Computed values

Compound  Space group  Case  Functional  Remark  Result
AlN  -  Ge on the Al site next to a N interstitial, charge 0, atom: Al with 5 N at 1.91 to 2.03 Å, 2.0 Å from the defect  PBEsol ΔSCF on r²SCAN geometries  such values missed their lab check, which had only other elements  Al 2p XPS chemical shift relative to the defect-free host 0.09 eV
HCHO/W(110)  -  -  optB88-vdW//rev-vdW-DF2  the same calculation in rev-vdW-DF2 missed its lab check  Ead (negative = bound) -2.38 eV; formation energy w.r.t. CH4(g) + H2O(g) + H2(g) -0.12 eV
ferroelectric LiTaO3  -  interstitial Ar  r²SCAN with HSE06 band edges  the carriers may be the host's own; a lower state may be missing; the guest may have taken a host atom's site; the host's gap is unsure; the carriers probably lie mostly on the host's atoms  triple donor level (3+/2+) above Ev 1.42 eV; triple donor level (3+/2+) below Ec 4.02 eV; transition level (2+/0) above Ev 1.69 eV; transition level (2+/0) below Ec 3.75 eV
In2O3 with an amorphous structure  -  O atom (bonded to 3 In; 3.93 Å from the defect) at an O vacancy holding two H (charge +2; as one H on metal and a hydroxyl; the missing O was bonded to 4 In; nearest metals In at 2.1 Å, In at 2.5 Å, In at 2.8 Å, In at 2.9 Å and In at 3.5 Å)  HSE06 on r²SCAN geometries  such values missed their lab check; a learned potential made the glass  NQCC C_Q for ¹⁷O 4.96 MHz
distorted, bare (100) slab of cubic TaN  -  F atom (bonded to Ta of the surface; F-surface Ta 1.88 Å) of reacted NF3 (split into N (on Ta) and 3 × F (on Ta)), coverage 0.65 per nm²  RPBE ΔSCF on r²SCAN+rVV10 geometries  not checked against measurements; the thin slab distorts; the surface is metastable, as it has a lower form; the slab is probably too thin, so it may be 0.4 eV off; other products may be lower  F 1s core-electron binding energy shift (ΔCEBE) relative to F bound to N in an isolated NF3 molecule once the adsorbate-free substrate's work function is added -6.14 eV
α-quartz SiO2  -  Ge on the Si site next to interstitial H, charge 0, spin 1/2, about C1 symmetry, nucleus: O with 1 Si at 1.60 Å and 1 Ge at 1.74 Å, 1.74 Å from the atom with the most spin  DD-PBE0 on HSE06 geometries  this charge is never the stable one  ¹⁷O isotropic hyperfine coupling constant -87.9 MHz; oxygen-17 anisotropic hyperfine constant b, defined by A∥ = a + 2b -15.0 MHz; e²qQ/h for ¹⁷O -6.67 MHz; ∫(ρ↑ − ρ↓) dV over the atom's Voronoi cell 0.087 electrons
ClF3/anatase-TiO2(101), clean surface  -  coverage 0.86 per nm², intact  ωB97M-V//r²SCAN+rVV10  not checked against measurements; at best metastable, as a reacted form is lower in r2SCAN+rVV10  energy of adsorption, negative when adsorption is favorable -0.72 eV
indium–iridium neutral-atom pair in isolation  -  lowest electronic state found, spin-unrestricted  scalar-relativistic r²SCAN  -  difference between the numbers of majority- and minority-spin electrons at 1.8 Å 2; difference between the numbers of majority- and minority-spin electrons at 2 Å 2; difference between the numbers of majority- and minority-spin electrons at 2.2 Å 2; difference between the numbers of majority- and minority-spin electrons at 2.4 Å 2
Cl_O in amorphous In-Ga-Zn-O (In:Ga:Zn = 2:1:1)  -  mean over sites, Fermi level at the conduction band minimum, against ½Cl2 and ½O2  DD-PBE0  a learned potential made the glass; not checked against measurements  formation energy in charge state +1 2.35 eV
CHCC/Rh(211)  -  -  r²SCAN+rVV10//rev-vdW-DF2  the same calculation in rev-vdW-DF2 missed its lab check; the slab's lower magnetic state isn't used  formation energy (reference species: CH4(g), H2(g)) 3.64 eV
amorphous Al2O3 surface with an OH density of 7.2 nm⁻²  -  MoO2Cl2 adsorbed on a full inhibitor layer of trichloro(propyl)silane (bound by Si(nPr)Cl3 + H* → SiC3H7Cl2* + HCl; 2.7 per nm²), 1.11 nm² cell, gas at 10 Pa  transition-state theory on optB88-vdW//r²SCAN+rVV10  not checked against measurements; one patch of a glass that a learned potential made; the slab has a lower form; with estimated vibrations  log10 θeq of the intact molecule at 400 °C, neglecting reactions -6.9
non-crystalline In-Zn oxide of metal composition In:Zn = 1:1  -  Zn atom (bonded to 4 O; to 5 O without the defect; 3.07 Å from the defect) at an O vacancy (charge +2; the missing O was bonded to 1 In and 3 Zn; nearest metals Zn at 1.9 Å, In at 2.1 Å, Zn at 2.2 Å, Zn at 3.1 Å and Zn at 3.2 Å)  HSE06 on r²SCAN geometries  such values missed their lab check; a learned potential made the glass  ⁶⁷Zn C_Q -38.0 MHz
gas-phase dissociation HfCl3(NMe2) → HfCl2(NMe2) + Cl  -  -  B2GP-PLYP-D3(BJ)//ωB97X-D3(BJ)  not checked against measurements  0 K bond dissociation energy 5.33 eV
LuNiPb  P-62m  r2SCAN structure  r²SCAN + spin-orbit coupling  -  product of bulk resistivity and electron mean free path for current along a, with constant mean free path 63.7 ×10⁻¹⁶ Ω m²; (ρ₀λ)_c, constant mean free path 11.1 ×10⁻¹⁶ Ω m²; ρ·λ (constant-MFP model, with ρ taken as 3/Tr σ) 24.7 ×10⁻¹⁶ Ω m²
amorphous Ta2O5 with 4.7 OH per nm²  -  H2 adsorbed on a full inhibitor layer of (dimethylamino)trimethylsilane (bound by SiMe3(NMe2) + H* → SiC3H9* + C2H7N; 3.9 per nm²), 1.27 nm² cell  transition-state theory on r²SCAN+rVV10  this method missed its lab check on layers' densities and losses; one patch of a glass that a learned potential made; the slab has a lower form  log10 of the attempt frequency for molecular desorption in s⁻¹ at 250 °C 12.2; lg(k_des/s⁻¹), molecular desorption, T = 150 °C 12.5; lg(k_des/s⁻¹), molecular desorption, T = 250 °C 12.5; lg(k_des/s⁻¹), molecular desorption, T = 350 °C 12.4; lg(k_des/s⁻¹), molecular desorption, T = 450 °C 12.3
oxygen vacancy with 2 incorporated hydrogen atoms near the interface of amorphous HfO2 on amorphous In2O3  -  5.4 Å into the amorphous HfO2 from interface 1  HSE  one site in one model  total spin magnetic moment (q = +1) 1 Bohr magnetons; highest Hirshfeld atomic spin density, on Hf, q = +1 0.44 Bohr magnetons
B-doped wurtzite AlN with B on 25% of cation sites, confined to alternate (0001) planes  -  stress-free, Al36B12N48 cell  LDA  -  c-axis longitudinal speed of sound under open-circuit conditions 11.64 km/s
an isolated pair of neutral K and Zn atoms  -  lowest electronic state found, spin-unrestricted  scalar-relativistic r²SCAN  -  difference between the numbers of majority- and minority-spin electrons at 0.2 Å 5; difference between the numbers of majority- and minority-spin electrons at 0.25 Å 1; difference between the numbers of majority- and minority-spin electrons at 0.3 Å 1; difference between the numbers of majority- and minority-spin electrons at 0.35 Å 1; difference between the numbers of majority- and minority-spin electrons at 0.4 Å 1; difference between the numbers of majority- and minority-spin electrons at 0.45 Å 1
layered hexagonal AlN (layers constrained to be planar) co-doped with 8.33% Be on the cation sublattice and 8.33% O on the anion sublattice  -  stress-free, one quasi-random Al44Be4N44O4 cell  GGA-PBEsol  not checked against measurements  unit-cell parameter a 3.273 angstrom; cell length c 4.140 angstrom
β-Si3N4(0001) with 6.0 NH2 and 6.0 NH per nm²  -  N atom (in Cl4H5HfN3Ta; bonded to 2 H and Hf; accepting an H bond from N) of the adsorbed product of the step Hf-N-H* + TaCl5 → Hf-N-TaCl4* + HCl (earlier: HfCl4 binds at N-H and loses Cl as HCl, then NH3 replaces the grafted group's Cl with NH2, releasing HCl (three times)), coverage 0.67 per nm²  r²SCAN ΔSCF on r²SCAN+rVV10 geometries  not checked against measurements; the product may have lower forms  N 1s CLS relative to N coordinated to 3 H in an isolated NH3 molecule -4.54 eV; initial-state term of ΔEB(N 1s) relative to N attached to 3 H in NH3 gas -1.72 eV; final-state contribution to the N 1s core-level shift relative to N bonded to 3 H in gas-phase NH3 -2.82 eV
tetragonal WSi2  I4/mmm  antisite disorder, long-range order parameter 0.76, where 1 is ordered and 0 random  LDA on PBEsol geometries  -  DOS at EF 0.30 states/(eV atom); energy per atom relative to the perfect crystal 0.287 eV/atom
tetragonal Y2Ni2In  P4/mbm  r2SCAN structure  r²SCAN + spin-orbit coupling  -  average carrier speed at the Fermi level 4.42 ×10⁵ m/s
gas-phase dissociation SnH2Et2 → SnH2Et + C2H5  -  -  ωB97M-V//ωB97X-D3(BJ)  not checked against measurements  0 K bond dissociation energy 2.73 eV
intermediate in the aqueous cleavage of the In-O bond of In(OH)2(H2O)-OSn(OH)3 (a cluster model of an oxide of In, Ga, Zn or Sn, such as IGZO or ITO) by HF  -  3 further explicit waters, etchant at 1 mol/L, a path on which the metal first binds the new group; at this point: with the bond whole and a new group other than water on the metal  ωB97M-V/SMD//B3LYP-D4  -  In–O(leaving group) Wiberg bond index 0.34; charge of the central In in Knizia's intrinsic atomic orbital scheme 1.61 e; leaving-oxygen IAO charge -0.87 e; Wiberg bond order of the new In–F bond 0.42
Cu (111), bare  -  reaction [C6H5S]* + Ru(EtCp)2 → EtCp* + [C6H5S]Ru(EtCp) (Ru(EtCp)2 = bis(ethylcyclopentadienyl)ruthenium) at a full inhibitor layer of benzenethiol (bound by PhSH → C6H5S* + ½ H2; 5.4 per nm²), less one molecule per cell,, 1.48 nm² cell  rev-vdW-DF2//r²SCAN+rVV10  not checked against measurements; a higher saddle may lie on the way; an inhibitor lifts off the surface, over an unknown barrier; from a constrained structure, not a true saddle  energy of the transition state with respect to the separated reactants 2.89 eV; activation barrier from the adsorbed state 3.41 eV
Si(111), with one H on each top Si atom  -  etch step Cl2(g) → Cl (on a further Si) + Cl (on its neighbour Si), with the surface's Si-Si and Si-Si and Si-H parted (the first reaction of Cl2 near the Si-Si back bond of (*Si)3SiH), 1.15 nm² cell  transition-state theory on r²SCAN+rVV10  this method missed its lab check on barriers; another bond may react more easily  log10 of the reaction rate per free site (s⁻¹) from the gas at 1 Torr and 25 °C -4.0; log10 of the reaction rate per free site (s⁻¹) from the gas at 1 Torr and 250 °C -1.2; log10 of the reaction rate per free site (s⁻¹) from the gas at 1 Torr and 600 °C 0.3; log10 of the unimolecular rate constant in s⁻¹ at 25 °C, adsorbed state to transition state 2.6; log10 of the unimolecular rate constant in s⁻¹ at 250 °C, adsorbed state to transition state 6.7
amorphous InGaZnO_x (In/Ga/Zn molar ratio 4/2/3)  -  O atom (bonded to 1 In and 2 Ga at 1.92 to 2.17 Å), defect-free, quenched sample 5  r²SCAN  such values missed their lab check; a learned potential made the glass  NQCC C_Q for ¹⁷O 3.94 MHz; ηQ 0.34
a-InGaZnO4 (cooling rate 3 K/ps)  -  O atom (neighbours In at 2.16 Å (which has 6 O), In at 2.18 Å (6 O), In at 2.19 Å (6 O); 3.76 Å from the defect) at an O vacancy (charge 0; the missing O was bonded to 2 Ga and 1 Zn; nearest metals Zn at 1.4 Å, Ga at 1.6 Å, Ga at 2.6 Å, Ga at 3.2 Å and Zn at 3.5 Å), 1 eV broadening, energy scale calibrated to ZnO's measured peak  r²SCAN with half a core hole  such values missed their lab check; a learned potential made the glass  O K-edge absorption onset at a cross section of 0.25 Mb 530.83 eV; centre of gravity of the oxygen K-edge X-ray absorption spectrum over 528–548 eV 537.94 eV; O K-edge NEXAFS peak position (1st of 3) 532.6 eV; O K-edge photoabsorption peak location (no. 2 of 3) 537.2 eV; O K-edge absorption peak energy (3rd of 3 peaks) 539.1 eV
β-Ga2O3  C2/m  Te on O's site, on the O site with 3 Ga neighbours at a mean 1.91 Å, net spin 0 μB at charge +6 and 1 μB at charge +5, in a metastable form at charge +6  HISS  it has rearranged away from the named sites; the same atoms are lower as another defect; one charge is never the lowest (negative U); an unsure charge correction; from an extrapolated curve; such barriers missed their lab check, and real ones can be far lower  classical electron-capture energy barrier from the crossing of the configuration-coordinate curves, initial charge +6 0.54 eV
rutile TiO2 with 2 Ti replaced by Al and 1 oxygen vacancy in a supercell of 8 formula units  -  lowest arrangement found, (110) film at 0% biaxial strain, space group Cm  r²SCAN+rVV10  not checked against measurements  calculated energy band gap 2.57 eV
cubic NiAl  Pm-3m  Si on Al's site at the antiphase boundary on (112), with a shift of 1/2[11-1]  r²SCAN  not checked against measurements  segregation energy at the site closest to the fault plane (negative = bound) -0.054 eV; segregation energy at the lowest-energy site near the fault (negative = bound) -0.138 eV
one W atom on a substrate-free 1T-SnS2 single layer with an isolated S vacancy in the upper atomic plane of S  -  where it lands from below  r²SCAN+rVV10  this method missed its lab check  atom height above the monolayer mid-plane -2.51 angstrom